DFT results

[r²SCAN+rVV10] K₂TiI₂Br₄ (C2/m): energy separation ΔE to the next valence band = 0.01 eV
[r²SCAN+rVV10] Rb₃I₂Cl (P-3m1): energy separation ΔE to the next valence band = 0.00 eV
[r²SCAN+rVV10] C₁₄H₁₅ClN₂OPd (P-1): energy separation ΔE to the next valence band = 0.05 eV
[r²SCAN+rVV10] KAuCl4 (P21/c): energy separation ΔE to the next valence band = 0.00 eV
[r²SCAN] FrMgPO4·6H2O (F-43m): energy separation ΔE to the next valence band = 0.00 eV
[r²SCAN] Rb₅ErMo₄O₁₆ (P2/c): energy separation ΔE to the next valence band = 0.00 eV
[r²SCAN] SmYO₂(O₂) (Cm): energy separation ΔE to the next valence band = 0.55 eV
[r²SCAN] BaGa2SiO6 (C2/c): energy separation ΔE to the next valence band = 0.06 eV
[r²SCAN+rVV10] Sr4SnI4 (C2/m): energy separation ΔE to the next valence band = 0.76 eV
[r²SCAN+rVV10] WMoTe₂Se₂ (P3m1): energy separation ΔE to the next valence band = 0.10 eV
[r²SCAN+rVV10] Cs3ErY2S6 (C2/m): energy separation ΔE to the next valence band = 0.00 eV
[r²SCAN] Ta2Si2O8(SO4) (Cc): energy separation ΔE to the next valence band = 0.16 eV